Relaxed structures from a DFT study of these cases:
- the etch step (*Ge)(*GeH)(*Si)SiH + Cl2(g) → (*Ge)(*GeH)SiHCl + *SiCl (Cl2 breaking the Si-Si back bond) on Si0.5Ge0.5(100)-(2×1), with one H on each dimer atom
- the etch step Cl2(g) → Cl (on the site's neighbour Ge) + Cl (on the site's own Si), with the surface's Si-Ge parted (the first reaction of Cl2 near the Si-Si back bond of (*Ge)(*GeH)(*Si)SiH) on Si0.5Ge0.5(100)-(2×1), with one H on each dimer atom

They can include metastable forms, forms that only their symmetry keeps from distorting, and reference structures, such as a clean host or a free molecule. Many lattices were held, and may come from another functional. Learned potentials proposed many of the starting structures, and made any amorphous part.

A slab (2 Cl, 28 Ge, 24 H and 28 Si atoms), relaxed in r2SCAN+rVV10 with the first 32 atoms held:
82
Lattice="11.0667 0 0 0 11.0667 0 0 0 27.5" pbc="T T F"
H 3.598 0.842 6.015
H 9.121 0.841 6.005
H 4.704 1.916 6.021
H 10.257 1.954 6.036
H 0.807 3.582 6.037
H 6.372 3.599 6.017
H 1.93 4.685 6.029
H 7.483 4.721 6.046
H 9.133 6.326 6.044
H 3.584 6.371 6
H 4.724 7.489 6.036
H 10.237 7.505 6.044
H 0.831 9.102 6.049
H 6.342 9.119 6.042
H 1.928 10.234 6.017
H 7.467 10.225 6.018
Ge 2.767 0 6.959
Ge 8.3 0 6.959
Si 0 2.767 6.959
Ge 5.533 2.767 6.959
Ge 2.767 5.533 6.959
Si 8.3 5.533 6.959
Si 0 8.3 6.959
Si 5.533 8.3 6.959
Si 1.383 1.383 8.343
Ge 6.917 1.383 8.343
Si 4.15 4.15 8.343
Ge 9.683 4.15 8.343
Si 1.383 6.917 8.343
Si 6.917 6.917 8.343
Ge 4.15 9.683 8.343
Ge 9.683 9.683 8.343
Si 2.723 2.807 9.674
Si 0.055 5.511 9.705
Ge 5.533 5.533 9.727
Ge 2.753 8.28 9.746
Si 8.255 8.302 9.688
Si 5.549 11.047 9.719
Ge 11.064 0.046 9.764
Ge 8.333 2.741 9.792
Ge 4.115 1.384 10.991
Ge 9.668 6.901 10.987
Si 1.368 4.126 11.139
Si 6.933 4.161 11.071
Si 1.396 9.705 11.064
Si 9.716 1.4 11.238
Ge 4.16 6.917 11.23
Ge 6.907 9.667 11.176
Ge 5.534 2.77 12.381
Si 8.276 5.548 12.362
Ge 11.052 8.327 12.371
Si 2.763 11.058 12.366
Si 0.044 2.758 12.588
Ge 2.728 5.486 12.628
Si 5.533 8.308 12.649
Ge 8.342 11.06 12.648
Si 1.461 1.286 13.839
Si 6.989 6.845 13.846
Si 4.078 9.778 13.84
Ge 9.648 4.25 13.855
Ge 1.286 6.987 13.938
Si 9.783 9.61 13.924
Ge 6.824 1.427 13.956
Ge 4.224 4.071 13.968
Si 4.99 0.437 15.136
Ge 7.77 3.34 15.149
Si 6.061 5.095 15.12
Ge 8.794 7.789 15.136
Ge 2.265 8.879 15.137
Si 0.505 10.593 15.085
Ge 3.261 2.17 15.177
Si 10.526 6.059 15.156
H 5.739 5.512 16.514
H 10.875 5.655 16.548
H 0.153 11 16.476
H 5.331 11.045 16.511
H 2.828 2.514 16.618
H 8.189 3.019 16.621
H 8.359 8.166 16.57
H 2.672 8.54 16.589
Cl 6.312 2.505 17.944
Cl 4.812 1.928 19.174

A slab (2 Cl, 28 Ge, 24 H and 28 Si atoms), relaxed in r2SCAN+rVV10 with the first 32 atoms held:
82
Lattice="11.0667 0 0 0 11.0667 0 0 0 27.5" pbc="T T F"
H 3.598 0.842 6.015
H 9.121 0.841 6.005
H 4.704 1.916 6.021
H 10.257 1.954 6.036
H 0.807 3.582 6.037
H 6.372 3.599 6.017
H 1.93 4.685 6.029
H 7.483 4.721 6.046
H 9.133 6.326 6.044
H 3.584 6.371 6
H 4.724 7.489 6.036
H 10.237 7.505 6.044
H 0.831 9.102 6.049
H 6.342 9.119 6.042
H 1.928 10.234 6.017
H 7.467 10.225 6.018
Ge 2.767 0 6.959
Ge 8.3 0 6.959
Si 0 2.767 6.959
Ge 5.533 2.767 6.959
Ge 2.767 5.533 6.959
Si 8.3 5.533 6.959
Si 0 8.3 6.959
Si 5.533 8.3 6.959
Si 1.383 1.383 8.343
Ge 6.917 1.383 8.343
Si 4.15 4.15 8.343
Ge 9.683 4.15 8.343
Si 1.383 6.917 8.343
Si 6.917 6.917 8.343
Ge 4.15 9.683 8.343
Ge 9.683 9.683 8.343
Si 5.54 0.004 9.716
Si 2.744 2.801 9.669
Si 0.031 5.521 9.705
Ge 5.527 5.539 9.73
Si 8.264 8.279 9.685
Ge 0.001 0.043 9.762
Ge 8.334 2.739 9.796
Ge 2.756 8.276 9.75
Ge 4.143 1.421 11.039
Ge 9.631 6.871 11.043
Si 1.372 4.128 11.079
Si 6.932 4.167 11.071
Si 1.397 9.702 11.065
Ge 6.903 9.662 11.113
Si 9.72 1.392 11.236
Ge 4.159 6.918 11.248
Si 8.227 5.499 12.448
Ge 11.043 8.321 12.372
Si 2.772 11.063 12.362
Si 0.085 2.769 12.531
Ge 5.578 2.827 12.458
Ge 2.693 5.459 12.6
Si 5.563 8.344 12.617
Ge 8.332 11.009 12.596
Si 1.46 1.288 13.819
Ge 9.707 4.21 13.844
Si 4.081 9.779 13.831
Ge 6.837 1.354 13.933
Si 6.97 6.895 13.887
Ge 1.273 6.975 13.927
Si 9.771 9.599 13.924
Ge 4.174 4.082 14.007
H 4.133 6.97 14.852
Si 4.987 0.433 15.143
Si 5.189 5.952 15.116
Ge 2.253 8.88 15.113
Si 0.499 10.598 15.067
Ge 3.245 2.155 15.189
Ge 8.483 2.605 15.2
Si 10.528 6.038 15.169
Ge 8.805 7.781 15.172
H 9.47 1.639 15.898
H 5.348 0.006 16.524
H 0.165 11.012 16.46
H 2.799 2.484 16.628
H 10.88 5.628 16.557
H 8.387 8.162 16.607
H 2.662 8.542 16.564
Cl 7.546 3.685 16.849
Cl 5.269 6 17.175

A slab (2 Cl, 28 Ge, 24 H and 28 Si atoms), relaxed in r2SCAN+rVV10 with the first 32 atoms held:
82
Lattice="11.0667 0 0 0 11.0667 0 0 0 27.5" pbc="T T F"
H 3.598 0.842 6.015
H 9.121 0.841 6.005
H 4.704 1.916 6.021
H 10.257 1.954 6.036
H 0.807 3.582 6.037
H 6.372 3.599 6.017
H 1.93 4.685 6.029
H 7.483 4.721 6.046
H 9.133 6.326 6.044
H 3.584 6.371 6
H 4.724 7.489 6.036
H 10.237 7.505 6.044
H 0.831 9.102 6.049
H 6.342 9.119 6.042
H 1.928 10.234 6.017
H 7.467 10.225 6.018
Ge 2.767 0 6.959
Ge 8.3 0 6.959
Si 0 2.767 6.959
Ge 5.533 2.767 6.959
Ge 2.767 5.533 6.959
Si 8.3 5.533 6.959
Si 0 8.3 6.959
Si 5.533 8.3 6.959
Si 1.383 1.383 8.343
Ge 6.917 1.383 8.343
Si 4.15 4.15 8.343
Ge 9.683 4.15 8.343
Si 1.383 6.917 8.343
Si 6.917 6.917 8.343
Ge 4.15 9.683 8.343
Ge 9.683 9.683 8.343
Si 2.723 2.808 9.671
Si 0.054 5.512 9.706
Ge 5.533 5.533 9.725
Ge 2.755 8.278 9.746
Si 8.257 8.301 9.689
Si 5.549 11.045 9.718
Ge 11.065 0.046 9.764
Ge 8.332 2.742 9.792
Ge 4.117 1.388 10.986
Ge 9.663 6.897 10.992
Si 1.367 4.123 11.134
Si 6.935 4.167 11.07
Si 1.4 9.705 11.062
Si 9.716 1.399 11.237
Ge 4.165 6.921 11.23
Ge 6.906 9.663 11.177
Ge 5.534 2.776 12.371
Si 8.273 5.548 12.372
Ge 11.051 8.33 12.368
Si 2.77 11.06 12.363
Si 0.038 2.765 12.582
Ge 2.736 5.481 12.616
Ge 8.339 11.058 12.644
Si 5.542 8.3 12.658
Si 1.46 1.293 13.826
Si 4.096 9.785 13.841
Ge 6.826 1.435 13.94
Ge 9.631 4.235 13.86
Si 6.987 6.836 13.872
Ge 1.279 6.962 13.924
Si 9.775 9.606 13.924
Ge 4.229 4.075 13.963
Si 4.995 0.457 15.133
Si 6.066 5.072 15.139
Ge 8.8 7.783 15.146
Ge 2.243 8.888 15.068
Si 0.49 10.613 15.075
Ge 3.256 2.178 15.163
Ge 7.778 3.317 15.174
Si 10.52 6.045 15.151
H 5.355 0.042 16.517
H 5.724 5.458 16.535
H 10.875 5.646 16.544
H 0.175 11 16.48
H 2.819 2.52 16.605
H 8.191 2.969 16.622
H 8.384 8.167 16.579
H 2.622 8.533 16.562
Cl 4.358 8.139 17.429
Cl 6.041 7.735 18.559

A slab (2 Cl, 28 Ge, 24 H and 28 Si atoms), relaxed in r2SCAN+rVV10 with the first 32 atoms held:
82
Lattice="11.0667 0 0 0 11.0667 0 0 0 27.5" pbc="T T F"
H 3.598 0.842 6.015
H 9.121 0.841 6.005
H 4.704 1.916 6.021
H 10.257 1.954 6.036
H 0.807 3.582 6.037
H 6.372 3.599 6.017
H 1.93 4.685 6.029
H 7.483 4.721 6.046
H 9.133 6.326 6.044
H 3.584 6.371 6
H 4.724 7.489 6.036
H 10.237 7.505 6.044
H 0.831 9.102 6.049
H 6.342 9.119 6.042
H 1.928 10.234 6.017
H 7.467 10.225 6.018
Ge 2.767 0 6.959
Ge 8.3 0 6.959
Si 0 2.767 6.959
Ge 5.533 2.767 6.959
Ge 2.767 5.533 6.959
Si 8.3 5.533 6.959
Si 0 8.3 6.959
Si 5.533 8.3 6.959
Si 1.383 1.383 8.343
Ge 6.917 1.383 8.343
Si 4.15 4.15 8.343
Ge 9.683 4.15 8.343
Si 1.383 6.917 8.343
Si 6.917 6.917 8.343
Ge 4.15 9.683 8.343
Ge 9.683 9.683 8.343
Si 2.724 2.808 9.673
Si 0.055 5.511 9.705
Ge 5.532 5.533 9.726
Ge 2.754 8.279 9.746
Si 8.255 8.302 9.689
Si 5.549 11.048 9.718
Ge 11.064 0.046 9.764
Ge 8.333 2.741 9.792
Ge 4.114 1.384 10.99
Ge 9.666 6.9 10.989
Si 1.369 4.125 11.137
Si 6.931 4.162 11.07
Si 1.396 9.703 11.064
Si 9.716 1.399 11.238
Ge 4.161 6.919 11.231
Ge 6.906 9.669 11.176
Ge 5.532 2.772 12.38
Si 8.273 5.547 12.362
Ge 11.052 8.325 12.372
Si 2.765 11.055 12.364
Si 0.044 2.759 12.585
Ge 2.727 5.488 12.625
Si 5.535 8.31 12.649
Ge 8.342 11.06 12.649
Si 1.46 1.284 13.834
Si 6.987 6.844 13.847
Si 4.079 9.777 13.842
Ge 9.644 4.245 13.852
Ge 1.286 6.984 13.94
Si 9.784 9.61 13.927
Ge 6.822 1.428 13.955
Ge 4.221 4.072 13.967
Si 4.987 0.441 15.137
Ge 7.767 3.341 15.148
Si 6.057 5.097 15.122
Ge 8.795 7.785 15.134
Ge 2.265 8.876 15.136
Si 0.508 10.594 15.086
Ge 3.256 2.171 15.173
Si 10.523 6.052 15.152
H 5.731 5.514 16.515
H 10.855 5.64 16.547
H 0.165 11.009 16.478
H 5.329 11.056 16.514
H 2.817 2.515 16.612
H 8.2 3.013 16.615
H 8.361 8.155 16.569
H 2.669 8.526 16.586
Cl 6.35 2.599 17.942
Cl 4.847 2.142 19.222

A slab (2 Cl, 28 Ge, 24 H and 28 Si atoms), relaxed in r2SCAN+rVV10 with the first 32 atoms held:
82
Lattice="11.0667 0 0 0 11.0667 0 0 0 27.5" pbc="T T F"
H 3.598 0.842 6.015
H 9.121 0.841 6.005
H 4.704 1.916 6.021
H 10.257 1.954 6.036
H 0.807 3.582 6.037
H 6.372 3.599 6.017
H 1.93 4.685 6.029
H 7.483 4.721 6.046
H 9.133 6.326 6.044
H 3.584 6.371 6
H 4.724 7.489 6.036
H 10.237 7.505 6.044
H 0.831 9.102 6.049
H 6.342 9.119 6.042
H 1.928 10.234 6.017
H 7.467 10.225 6.018
Ge 2.767 0 6.959
Ge 8.3 0 6.959
Si 0 2.767 6.959
Ge 5.533 2.767 6.959
Ge 2.767 5.533 6.959
Si 8.3 5.533 6.959
Si 0 8.3 6.959
Si 5.533 8.3 6.959
Si 1.383 1.383 8.343
Ge 6.917 1.383 8.343
Si 4.15 4.15 8.343
Ge 9.683 4.15 8.343
Si 1.383 6.917 8.343
Si 6.917 6.917 8.343
Ge 4.15 9.683 8.343
Ge 9.683 9.683 8.343
Si 2.723 2.808 9.672
Si 0.053 5.513 9.706
Ge 5.533 5.534 9.726
Ge 2.754 8.28 9.746
Si 8.256 8.301 9.689
Si 5.55 11.045 9.718
Ge 11.065 0.046 9.765
Ge 8.332 2.743 9.793
Ge 4.116 1.387 10.987
Ge 9.662 6.898 10.992
Si 1.367 4.124 11.134
Si 6.934 4.167 11.07
Si 1.399 9.705 11.064
Si 9.716 1.399 11.237
Ge 4.163 6.921 11.231
Ge 6.905 9.662 11.176
Ge 5.534 2.775 12.372
Si 8.273 5.548 12.372
Ge 11.051 8.329 12.37
Si 2.77 11.057 12.365
Si 0.038 2.765 12.582
Ge 2.734 5.482 12.619
Ge 8.338 11.057 12.644
Si 5.541 8.301 12.659
Si 1.459 1.291 13.827
Si 4.092 9.781 13.845
Ge 6.825 1.434 13.942
Ge 9.631 4.234 13.86
Si 6.987 6.836 13.87
Ge 1.278 6.966 13.927
Si 9.775 9.606 13.924
Ge 4.228 4.074 13.963
Si 4.995 0.453 15.133
Si 6.065 5.073 15.137
Ge 8.799 7.784 15.146
Ge 2.245 8.885 15.084
Si 0.49 10.61 15.076
Ge 3.256 2.175 15.163
Ge 7.776 3.318 15.171
Si 10.52 6.045 15.151
H 5.352 0.041 16.52
H 5.725 5.458 16.534
H 10.875 5.646 16.544
H 0.167 11.008 16.477
H 2.82 2.517 16.605
H 8.189 2.971 16.619
H 8.384 8.165 16.581
H 2.623 8.544 16.579
Cl 4.378 8.108 17.462
Cl 6.049 7.662 18.583

A slab (2 Cl, 28 Ge, 24 H and 28 Si atoms), relaxed in r2SCAN+rVV10 with the first 32 atoms held:
82
Lattice="11.0667 0 0 0 11.0667 0 0 0 25" pbc="T T F"
H 3.598 0.842 6.015
H 9.121 0.841 6.005
H 4.704 1.916 6.021
H 10.257 1.954 6.036
H 0.807 3.582 6.037
H 6.372 3.599 6.016
H 1.93 4.685 6.029
H 7.483 4.721 6.046
H 9.133 6.326 6.044
H 3.584 6.371 6
H 4.724 7.489 6.036
H 10.237 7.505 6.044
H 0.831 9.102 6.049
H 6.342 9.119 6.042
H 1.928 10.234 6.016
H 7.467 10.225 6.018
Ge 2.767 0 6.959
Ge 8.3 0 6.959
Si 0 2.767 6.959
Ge 5.533 2.767 6.959
Ge 2.767 5.533 6.959
Si 8.3 5.533 6.959
Si 0 8.3 6.959
Si 5.533 8.3 6.959
Si 1.383 1.383 8.343
Ge 6.917 1.383 8.343
Si 4.15 4.15 8.343
Ge 9.683 4.15 8.343
Si 1.383 6.917 8.343
Si 6.917 6.917 8.343
Ge 4.15 9.683 8.343
Ge 9.683 9.683 8.343
Si 5.528 0.027 9.687
Si 2.724 2.818 9.685
Si 0.051 5.511 9.747
Ge 5.537 5.52 9.726
Ge 2.766 8.253 9.745
Si 8.273 8.279 9.674
Ge 11.063 0.045 9.758
Ge 8.322 2.749 9.799
Ge 4.114 1.408 11.015
Si 1.39 9.675 11.031
Ge 6.939 9.73 11.04
Si 6.899 4.14 11.098
Ge 9.607 6.862 11.058
Si 9.725 1.416 11.226
Si 1.416 4.14 11.191
Ge 4.187 6.896 11.242
Si 2.733 11.05 12.322
Ge 0.016 8.277 12.361
Ge 5.56 2.741 12.46
Si 8.157 5.513 12.474
Si 5.559 8.44 12.473
Si 0.026 2.789 12.587
Ge 8.374 11.011 12.581
Ge 2.835 5.453 12.752
Si 1.402 1.248 13.781
Si 6.997 7.147 13.787
Si 4.061 9.757 13.755
Ge 6.868 1.299 13.933
Ge 9.598 4.229 13.908
Si 9.833 9.605 13.879
Ge 1.302 6.952 13.964
Ge 4.295 3.939 14.179
Si 4.98 0.347 15.09
Ge 3.185 2.009 15.143
Ge 8.847 7.847 15.128
Ge 2.28 8.87 15.105
Si 0.515 10.579 15.06
Si 10.51 6.058 15.17
Cl 5.492 6.831 15.233
Ge 8.026 2.972 15.286
Si 5.922 3.827 16.063
H 0.156 11.004 16.445
H 8.73 2.323 16.503
H 8.357 8.246 16.533
H 5.321 10.94 16.461
H 2.763 2.302 16.601
H 10.828 5.675 16.575
H 2.736 8.569 16.55
H 5.445 2.55 16.671
Cl 5.981 5 17.767
